Relaxed structures from a DFT study of Cr on Ga's site at the threading edge (a-type) dislocation in GaN (P63mc)

They can include metastable forms and reference structures, such as a clean host or a free molecule. Learned potentials proposed many of the starting structures, and made any amorphous part.

The defect in the dipole's cell (CrGa339N340, charge +1, net moment 2 μB), relaxed in r2SCAN:
680
Lattice="27.1075 0 -0.0001 1.6682 27.6389 -0.0003 0 0 10.3674" pbc="T T T"
Ga 19.48 0.196 0.003
Ga 22.839 0.233 0.003
Ga 16.117 0.288 0.003
Ga 26.237 0.379 0.001
Ga 12.715 0.483 0.002
Ga 2.539 0.553 0
Ga 5.941 0.694 0
Ga 9.313 0.668 0.001
Ga 13.756 17.233 -0.001
Ga 18.473 19.738 0.015
Ga 23.853 19.704 0.016
Ga 26.861 19.932 0.001
Ga 15.455 19.958 0.002
Ga 2.869 20.083 0
Ga 12.348 20.101 0.001
Ga 9.197 20.174 -0.001
Ga 24.722 22.521 0.006
Ga 17.557 22.563 0.008
Ga 28.112 22.718 0.002
Ga 4.326 22.85 -0.001
Ga 14.19 22.764 0.002
Ga 7.614 22.907 -0.001
Ga 10.892 22.878 0
Ga 19.431 25.141 0.013
Ga 22.845 25.113 0.013
Ga 16.006 25.346 0.006
Ga 26.278 25.279 0.005
Ga 2.575 25.456 0.002
Ga 12.62 25.533 0.002
Ga 5.944 25.587 0
Ga 9.28 25.618 0.001
Ga 21.117 22.357 0.064
N 21.163 19.271 1.568
N 18.025 8.428 1.943
N 21.158 8.381 1.943
N 24.296 8.43 1.942
N 14.931 8.565 1.943
N 27.402 8.574 1.941
N 3.317 8.798 1.932
N 11.914 8.779 1.935
N 6.134 9.195 1.883
N 9.096 9.176 1.886
N 19.626 11.176 1.933
N 22.693 11.173 1.933
N 16.588 11.311 1.936
N 25.738 11.306 1.934
N 1.624 11.537 1.934
N 13.599 11.533 1.936
N 4.56 11.831 1.918
N 10.668 11.819 1.92
N 7.618 11.944 1.914
N 21.159 13.918 1.919
N 18.148 14.039 1.926
N 24.176 14.024 1.924
N 15.18 14.292 1.937
N 27.146 14.284 1.935
N 3.019 14.525 1.931
N 12.204 14.525 1.933
N 6.071 14.661 1.929
N 9.159 14.661 1.93
N 19.682 16.716 1.908
N 22.642 16.693 1.905
N 16.76 17.046 1.937
N 25.561 17.025 1.934
N 1.452 17.245 1.938
N 13.765 17.257 1.94
N 4.512 17.385 1.938
N 7.614 17.434 1.938
N 10.713 17.391 1.939
N 18.438 19.792 1.945
N 23.877 19.766 1.945
N 26.879 19.948 1.94
N 15.435 19.976 1.942
N 2.875 20.086 1.945
N 12.34 20.107 1.946
N 6.029 20.165 1.946
N 9.195 20.173 1.946
N 19.481 0.166 1.97
N 22.832 0.197 1.969
N 16.126 0.253 1.971
N 26.232 0.342 1.964
N 12.722 0.449 1.969
N 2.535 0.517 1.965
N 9.316 0.644 1.972
N 5.94 0.669 1.971
N 17.84 2.916 1.962
N 21.152 2.887 1.961
N 24.481 2.945 1.96
N 14.499 3.032 1.964
N 0.748 3.082 1.961
N 11.096 3.234 1.968
N 4.167 3.271 1.966
N 7.634 3.444 1.981
N 19.527 5.624 1.954
N 22.786 5.63 1.953
N 16.264 5.697 1.956
N 26.067 5.715 1.954
N 12.963 5.849 1.961
N 2.285 5.876 1.959
N 5.702 6.149 1.97
N 9.559 6.122 1.972
N 21.131 22.261 2.024
N 17.553 22.547 1.97
N 24.733 22.509 1.967
N 14.187 22.747 1.962
N 28.117 22.696 1.96
N 4.327 22.831 1.957
N 7.613 22.891 1.957
N 10.89 22.863 1.958
N 19.444 25.097 1.983
N 22.838 25.07 1.983
N 26.275 25.246 1.968
N 16.013 25.314 1.971
N 2.571 25.423 1.963
N 12.625 25.507 1.967
N 5.942 25.561 1.963
N 9.281 25.595 1.965
Ga 19.701 18.512 2.527
Ga 22.615 18.485 2.522
Ga 19.489 2.023 2.592
Ga 16.148 2.109 2.593
Ga 22.826 2.051 2.592
Ga 26.198 2.183 2.592
Ga 12.759 2.298 2.594
Ga 2.495 2.358 2.594
Ga 5.926 2.53 2.597
Ga 9.334 2.507 2.598
Ga 21.157 4.732 2.589
Ga 17.878 4.761 2.589
Ga 24.445 4.787 2.588
Ga 0.661 4.918 2.588
Ga 14.578 4.876 2.589
Ga 4.055 5.11 2.593
Ga 11.203 5.077 2.594
Ga 7.642 5.312 2.633
Ga 16.43 7.537 2.59
Ga 19.577 7.464 2.589
Ga 22.743 7.47 2.588
Ga 25.899 7.552 2.588
Ga 1.901 7.699 2.589
Ga 13.332 7.677 2.59
Ga 4.912 7.911 2.588
Ga 10.319 7.89 2.591
Ga 21.159 10.211 2.586
Ga 18.068 10.26 2.588
Ga 24.255 10.262 2.587
Ga 15.022 10.405 2.588
Ga 27.309 10.411 2.587
Ga 3.197 10.637 2.583
Ga 12.031 10.623 2.584
Ga 6.114 10.984 2.582
Ga 9.114 10.97 2.583
Ga 19.622 12.992 2.583
Ga 22.696 12.989 2.582
Ga 16.591 13.141 2.585
Ga 25.735 13.134 2.584
Ga 1.608 13.378 2.583
Ga 13.615 13.377 2.584
Ga 4.58 13.64 2.585
Ga 10.646 13.632 2.586
Ga 7.615 13.742 2.585
Ga 21.156 15.71 2.578
Ga 18.126 15.85 2.579
Ga 24.196 15.831 2.579
Ga 15.188 16.134 2.586
Ga 27.137 16.122 2.585
Ga 3.023 16.35 2.587
Ga 12.199 16.352 2.588
Ga 6.075 16.479 2.587
Ga 9.152 16.479 2.588
Ga 16.852 18.885 2.597
Ga 25.463 18.859 2.596
Ga 1.371 19.076 2.589
Ga 13.841 19.091 2.59
Ga 4.475 19.213 2.588
Ga 10.748 19.22 2.589
Ga 7.614 19.261 2.588
Ga 19.159 21.534 2.603
Ga 23.133 21.503 2.606
Ga 26.509 21.75 2.589
Ga 15.787 21.784 2.589
Ga 2.713 21.909 2.587
Ga 12.498 21.934 2.588
Ga 5.986 21.995 2.588
Ga 9.241 22.004 2.588
Ga 21.136 24.17 2.604
Ga 24.61 24.345 2.595
Ga 17.668 24.387 2.596
Ga 28.025 24.526 2.593
Ga 14.269 24.584 2.593
Ga 4.288 24.666 2.591
Ga 7.616 24.729 2.591
Ga 10.93 24.702 2.591
Ga 22.827 26.945 2.595
Ga 19.458 26.972 2.596
Ga 26.234 27.089 2.594
Ga 16.05 27.164 2.594
Ga 2.536 27.26 2.593
Ga 5.932 27.407 2.592
Ga 9.289 27.445 2.593
Ga 12.649 27.357 2.594
Ga 7.61 8.458 2.713
N 19.705 18.496 4.443
N 22.613 18.47 4.437
N 21.158 4.746 4.546
N 17.881 4.775 4.548
N 24.443 4.805 4.546
N 0.654 4.941 4.547
N 14.584 4.893 4.55
N 16.438 7.533 4.535
N 19.579 7.466 4.536
N 22.74 7.473 4.535
N 25.89 7.551 4.533
N 1.88 7.689 4.528
N 13.351 7.665 4.53
N 4.875 7.884 4.517
N 10.354 7.862 4.52
N 7.608 8.16 4.506
N 21.159 10.207 4.528
N 18.064 10.251 4.529
N 24.258 10.255 4.528
N 15.015 10.387 4.529
N 27.315 10.395 4.527
N 3.205 10.618 4.523
N 12.022 10.602 4.525
N 6.128 10.942 4.5
N 9.099 10.926 4.502
N 19.616 12.984 4.519
N 22.701 12.982 4.519
N 16.577 13.123 4.524
N 25.749 13.118 4.522
N 1.623 13.357 4.526
N 13.6 13.354 4.527
N 4.595 13.618 4.518
N 10.631 13.609 4.519
N 7.615 13.722 4.514
N 21.155 15.702 4.503
N 18.114 15.834 4.511
N 24.207 15.817 4.509
N 15.18 16.113 4.529
N 27.145 16.103 4.528
N 3.032 16.335 4.528
N 12.19 16.335 4.53
N 6.079 16.467 4.527
N 9.148 16.466 4.527
N 25.451 18.839 4.531
N 16.867 18.864 4.534
N 1.364 19.066 4.537
N 13.849 19.078 4.538
N 4.473 19.208 4.537
N 10.75 19.214 4.538
N 7.614 19.259 4.537
N 5.984 22.007 4.548
N 9.244 22.014 4.548
N 19.49 2.041 4.556
N 16.146 2.131 4.557
N 22.827 2.074 4.554
N 26.198 2.213 4.553
N 12.757 2.326 4.559
N 2.494 2.39 4.557
N 9.331 2.529 4.568
N 5.927 2.554 4.567
N 4.049 5.136 4.557
N 11.207 5.101 4.559
N 7.638 5.324 4.591
N 19.203 21.53 4.578
N 23.078 21.496 4.577
N 15.809 21.791 4.561
N 26.484 21.76 4.56
N 2.702 21.921 4.551
N 12.508 21.942 4.552
N 21.135 24.194 4.579
N 17.672 24.407 4.566
N 24.604 24.365 4.565
N 14.272 24.606 4.559
N 28.02 24.553 4.557
N 4.287 24.69 4.554
N 7.618 24.749 4.554
N 10.931 24.721 4.555
N 19.455 26.994 4.566
N 22.829 26.966 4.565
N 26.234 27.119 4.558
N 16.048 27.191 4.561
N 2.536 27.293 4.556
N 5.935 27.434 4.559
N 12.647 27.382 4.561
N 9.29 27.468 4.56
Ga 19.48 0.197 5.187
Ga 22.84 0.234 5.186
Ga 16.117 0.289 5.186
Ga 26.238 0.381 5.185
Ga 12.715 0.485 5.186
Ga 2.539 0.553 5.184
Ga 5.941 0.694 5.184
Ga 9.312 0.669 5.184
Ga 17.839 2.94 5.182
Ga 21.154 2.911 5.182
Ga 24.485 2.974 5.18
Ga 0.75 3.115 5.18
Ga 14.496 3.061 5.181
Ga 4.168 3.307 5.18
Ga 11.093 3.268 5.181
Ga 7.632 3.457 5.182
Ga 19.529 5.635 5.177
Ga 22.786 5.642 5.177
Ga 16.268 5.706 5.176
Ga 26.064 5.728 5.174
Ga 2.279 5.889 5.17
Ga 12.968 5.859 5.171
Ga 9.555 6.147 5.168
Ga 5.705 6.178 5.167
Ga 18.026 8.419 5.178
Ga 21.159 8.376 5.177
Ga 24.297 8.424 5.177
Ga 14.934 8.549 5.179
Ga 27.399 8.559 5.177
Ga 3.309 8.776 5.176
Ga 11.921 8.755 5.178
Ga 6.165 9.138 5.154
Ga 9.063 9.118 5.156
Ga 19.621 11.16 5.177
Ga 22.698 11.158 5.177
Ga 16.576 11.289 5.178
Ga 25.75 11.286 5.177
Ga 1.637 11.512 5.175
Ga 13.586 11.506 5.176
Ga 4.581 11.801 5.171
Ga 10.646 11.789 5.172
Ga 7.617 11.918 5.169
Ga 21.159 13.896 5.175
Ga 18.131 14.012 5.178
Ga 24.191 13.999 5.177
Ga 15.159 14.263 5.177
Ga 27.167 14.256 5.176
Ga 3.038 14.502 5.177
Ga 12.184 14.5 5.178
Ga 6.079 14.644 5.176
Ga 9.15 14.643 5.177
Ga 19.665 16.686 5.159
Ga 22.656 16.668 5.157
Ga 16.742 17.015 5.181
Ga 25.579 16.995 5.18
Ga 1.465 17.225 5.182
Ga 13.752 17.235 5.183
Ga 4.519 17.373 5.181
Ga 7.614 17.426 5.18
Ga 10.705 17.378 5.182
Ga 23.865 19.73 5.17
Ga 18.453 19.757 5.174
Ga 26.874 19.938 5.189
Ga 15.44 19.964 5.19
Ga 2.874 20.085 5.184
Ga 12.342 20.103 5.185
Ga 6.03 20.168 5.182
Ga 9.195 20.174 5.183
Ga 21.119 22.343 5.233
Ga 24.728 22.536 5.204
Ga 17.552 22.575 5.202
Ga 28.116 22.721 5.187
Ga 14.186 22.767 5.187
Ga 4.328 22.851 5.184
Ga 7.614 22.907 5.183
Ga 10.89 22.879 5.184
Ga 19.43 25.14 5.196
Ga 22.848 25.113 5.195
Ga 16.004 25.35 5.191
Ga 26.281 25.285 5.191
Ga 2.576 25.458 5.186
Ga 12.619 25.534 5.186
Ga 5.945 25.588 5.184
Ga 9.28 25.619 5.184
Ga 21.168 19.214 5.316
N 26.231 0.341 7.149
N 2.534 0.516 7.149
N 17.839 2.917 7.146
N 21.152 2.888 7.144
N 24.482 2.946 7.144
N 14.498 3.033 7.147
N 0.748 3.082 7.145
N 19.527 5.625 7.137
N 22.786 5.631 7.137
N 16.264 5.698 7.14
N 26.067 5.715 7.138
N 12.963 5.85 7.144
N 2.285 5.876 7.142
N 18.025 8.428 7.127
N 21.158 8.381 7.126
N 24.296 8.431 7.126
N 14.931 8.565 7.127
N 27.402 8.573 7.125
N 3.317 8.798 7.116
N 11.914 8.779 7.119
N 6.134 9.195 7.067
N 9.096 9.176 7.07
N 19.626 11.176 7.117
N 22.693 11.174 7.116
N 16.588 11.311 7.12
N 25.738 11.306 7.118
N 1.625 11.536 7.118
N 13.599 11.532 7.119
N 4.56 11.83 7.102
N 10.668 11.819 7.104
N 7.618 11.943 7.098
N 21.159 13.92 7.103
N 18.147 14.039 7.111
N 24.176 14.024 7.11
N 15.179 14.291 7.12
N 27.148 14.282 7.118
N 3.019 14.525 7.115
N 12.203 14.525 7.117
N 6.071 14.661 7.113
N 9.159 14.661 7.113
N 19.678 16.723 7.083
N 22.645 16.7 7.079
N 16.757 17.042 7.121
N 25.565 17.02 7.119
N 1.453 17.244 7.122
N 13.764 17.256 7.124
N 4.512 17.385 7.122
N 7.614 17.434 7.122
N 10.712 17.391 7.123
N 21.172 19.484 7.116
N 18.427 19.779 7.108
N 23.895 19.751 7.102
N 26.887 19.948 7.128
N 15.429 19.976 7.131
N 2.878 20.086 7.129
N 12.339 20.107 7.131
N 6.03 20.165 7.13
N 9.195 20.173 7.13
N 14.19 22.746 7.147
N 28.112 22.695 7.146
N 4.326 22.831 7.141
N 7.613 22.891 7.141
N 10.891 22.863 7.142
N 2.57 25.422 7.147
N 5.941 25.561 7.147
N 9.281 25.595 7.149
N 19.48 0.169 7.154
N 22.834 0.201 7.152
N 16.124 0.257 7.154
N 12.723 0.449 7.153
N 9.316 0.643 7.155
N 5.94 0.669 7.154
N 11.096 3.234 7.152
N 4.167 3.27 7.15
N 7.634 3.444 7.165
N 5.702 6.149 7.154
N 9.559 6.122 7.155
N 21.128 22.317 7.187
N 17.567 22.54 7.166
N 24.712 22.498 7.167
N 19.44 25.109 7.166
N 22.84 25.082 7.165
N 26.271 25.243 7.154
N 16.015 25.313 7.156
N 12.625 25.507 7.151
Ga 19.704 18.517 7.734
Ga 22.622 18.487 7.731
Ga 23.055 21.457 7.748
Ga 19.489 2.025 7.776
Ga 16.147 2.111 7.776
Ga 22.827 2.053 7.775
Ga 26.197 2.182 7.776
Ga 12.759 2.298 7.778
Ga 2.494 2.358 7.777
Ga 5.926 2.53 7.781
Ga 9.334 2.507 7.781
Ga 21.157 4.732 7.773
Ga 17.878 4.762 7.773
Ga 24.445 4.788 7.772
Ga 0.661 4.918 7.772
Ga 14.577 4.877 7.773
Ga 4.055 5.11 7.777
Ga 11.203 5.077 7.778
Ga 7.642 5.312 7.816
Ga 16.43 7.537 7.773
Ga 19.577 7.465 7.772
Ga 22.743 7.47 7.772
Ga 25.899 7.552 7.772
Ga 1.901 7.699 7.773
Ga 13.331 7.678 7.774
Ga 4.912 7.91 7.772
Ga 10.319 7.89 7.774
Ga 21.159 10.211 7.77
Ga 18.068 10.261 7.771
Ga 24.254 10.263 7.77
Ga 15.021 10.405 7.772
Ga 27.31 10.411 7.77
Ga 3.197 10.637 7.767
Ga 12.031 10.623 7.768
Ga 6.114 10.983 7.766
Ga 9.114 10.97 7.767
Ga 19.623 12.994 7.767
Ga 22.695 12.991 7.766
Ga 16.591 13.141 7.769
Ga 25.735 13.134 7.768
Ga 1.608 13.377 7.767
Ga 13.614 13.376 7.768
Ga 4.581 13.64 7.769
Ga 10.645 13.632 7.769
Ga 7.615 13.742 7.769
Ga 21.156 15.718 7.752
Ga 24.192 15.833 7.762
Ga 18.13 15.852 7.764
Ga 15.187 16.132 7.77
Ga 27.139 16.12 7.768
Ga 3.024 16.35 7.771
Ga 12.198 16.352 7.772
Ga 6.076 16.478 7.771
Ga 9.152 16.479 7.771
Ga 16.855 18.884 7.769
Ga 25.463 18.858 7.766
Ga 1.374 19.075 7.773
Ga 13.84 19.09 7.775
Ga 4.476 19.213 7.772
Ga 10.747 19.22 7.773
Ga 7.614 19.261 7.772
Ga 19.215 21.501 7.753
Ga 26.494 21.748 7.768
Ga 15.798 21.783 7.77
Ga 2.709 21.909 7.77
Ga 12.5 21.934 7.772
Ga 5.986 21.995 7.771
Ga 9.241 22.004 7.772
Ga 21.136 24.19 7.779
Ga 24.6 24.335 7.777
Ga 17.675 24.381 7.778
Ga 28.022 24.524 7.776
Ga 14.271 24.583 7.776
Ga 4.287 24.665 7.774
Ga 7.616 24.729 7.774
Ga 10.93 24.702 7.775
Ga 22.829 26.95 7.778
Ga 19.455 26.978 7.778
Ga 26.232 27.087 7.777
Ga 16.051 27.162 7.778
Ga 2.535 27.259 7.777
Ga 5.932 27.407 7.776
Ga 9.29 27.445 7.777
Ga 12.65 27.356 7.777
Ga 7.61 8.458 7.897
N 19.49 2.041 9.74
N 16.146 2.131 9.741
N 22.827 2.073 9.738
N 26.197 2.211 9.737
N 12.758 2.325 9.743
N 2.494 2.39 9.741
N 21.158 4.746 9.73
N 17.881 4.775 9.731
N 24.443 4.805 9.73
N 0.654 4.94 9.731
N 14.584 4.893 9.734
N 4.049 5.135 9.74
N 11.207 5.1 9.742
N 16.438 7.532 9.718
N 19.579 7.465 9.719
N 22.741 7.472 9.719
N 25.89 7.551 9.716
N 1.88 7.689 9.712
N 13.351 7.665 9.714
N 4.875 7.884 9.701
N 10.354 7.862 9.704
N 7.608 8.16 9.689
N 21.159 10.206 9.712
N 18.063 10.25 9.712
N 24.259 10.254 9.711
N 15.016 10.388 9.713
N 27.315 10.396 9.711
N 3.204 10.618 9.707
N 12.023 10.602 9.709
N 6.128 10.942 9.683
N 9.099 10.926 9.686
N 19.615 12.981 9.703
N 22.701 12.978 9.702
N 16.58 13.126 9.708
N 25.746 13.12 9.706
N 1.622 13.358 9.71
N 13.601 13.354 9.711
N 4.594 13.618 9.702
N 10.631 13.609 9.703
N 7.615 13.722 9.698
N 21.155 15.69 9.679
N 18.132 15.842 9.698
N 24.191 15.823 9.695
N 15.186 16.113 9.714
N 27.141 16.102 9.712
N 3.03 16.335 9.712
N 12.193 16.335 9.713
N 6.078 16.467 9.711
N 9.149 16.466 9.711
N 19.77 18.486 9.671
N 22.562 18.456 9.666
N 25.426 18.833 9.713
N 16.897 18.859 9.716
N 1.355 19.064 9.722
N 13.86 19.076 9.723
N 4.47 19.208 9.721
N 10.754 19.213 9.722
N 7.614 19.259 9.721
N 15.817 21.786 9.743
N 26.473 21.753 9.741
N 2.698 21.92 9.734
N 12.511 21.94 9.735
N 5.983 22.006 9.731
N 9.245 22.013 9.732
N 24.592 24.35 9.749
N 28.017 24.549 9.74
N 14.274 24.603 9.743
N 4.286 24.689 9.738
N 7.618 24.748 9.737
N 10.932 24.72 9.739
N 22.829 26.964 9.75
N 26.231 27.114 9.742
N 16.05 27.187 9.745
N 2.535 27.291 9.74
N 5.934 27.434 9.742
N 12.648 27.381 9.745
N 9.29 27.467 9.743
N 9.332 2.529 9.752
N 5.927 2.553 9.751
N 7.639 5.323 9.775
N 23.001 21.434 9.751
N 19.253 21.488 9.753
N 21.134 24.195 9.767
N 17.68 24.396 9.75
N 19.454 26.993 9.75
Cr 21.179 19.534 10.238
Ga 6.165 9.138 10.338
Ga 9.063 9.118 10.34
Ga 17.839 2.939 10.365
Ga 21.154 2.91 10.365
Ga 24.485 2.973 10.364
Ga 0.749 3.114 10.364
Ga 14.496 3.061 10.365
Ga 4.168 3.306 10.364
Ga 11.093 3.267 10.364
Ga 7.633 3.457 10.366
Ga 19.529 5.634 10.361
Ga 22.786 5.642 10.36
Ga 16.268 5.706 10.36
Ga 26.064 5.728 10.358
Ga 2.279 5.889 10.353
Ga 12.968 5.859 10.355
Ga 9.555 6.146 10.352
Ga 5.704 6.178 10.351
Ga 18.026 8.419 10.362
Ga 21.159 8.375 10.361
Ga 24.297 8.423 10.361
Ga 14.934 8.549 10.363
Ga 27.399 8.56 10.361
Ga 3.309 8.776 10.359
Ga 11.921 8.755 10.361
Ga 19.621 11.158 10.361
Ga 22.698 11.157 10.361
Ga 16.578 11.291 10.361
Ga 25.749 11.287 10.36
Ga 1.636 11.512 10.358
Ga 13.587 11.506 10.36
Ga 4.581 11.801 10.355
Ga 10.646 11.789 10.356
Ga 7.617 11.918 10.353
Ga 21.158 13.891 10.356
Ga 18.136 14.017 10.358
Ga 24.188 14.003 10.358
Ga 15.161 14.263 10.361
Ga 27.166 14.255 10.36
Ga 3.038 14.502 10.361
Ga 12.185 14.5 10.362
Ga 6.079 14.644 10.36
Ga 9.151 14.643 10.36
Ga 19.693 16.69 10.357
Ga 22.63 16.668 10.357
Ga 16.751 17.009 10.363
Ga 25.571 16.987 10.362
Ga 1.462 17.223 10.366
Ga 4.518 17.373 10.365
Ga 7.614 17.426 10.364
Ga 10.706 17.378 10.366
Ga 6.029 20.167 10.366
